DFT results

Calculations on monoclinic Hf$_2$TiSnS$_8$ (No. 12) with rVV10 (remark: without LO-TO splitting) yield a highest-frequency Γ mode without LO–TO splitting of 332 1/cm.
With PBEsol, we obtain for hexagonal ZrNi$_2$Sn (No. 194) (remark: without LO-TO splitting) a highest-frequency Γ mode without LO–TO splitting of 239 1/cm.
Calculations on Pd4CuSn (C2/m) with PET-MAD-S 1.6 (machine-learned potential) (remark: without LO-TO splitting) yield a highest-frequency Γ mode without LO–TO splitting of 199 1/cm.
With PBEsol, we obtain for V3Ru2Fe2 (R-3m) (remark: without LO-TO splitting) a highest-frequency Γ mode without LO–TO splitting of 268 1/cm.